DFT results

* triclinic InAlOs2O8 (P-1, triclinic): SCAN+rVV10 (remark: doubtful: it includes the strain energy of another functional's geometry) energy relative to the composition-weighted average of OsAlO4 and OsInO4 in their P21/c forms 15.41 meV atom⁻¹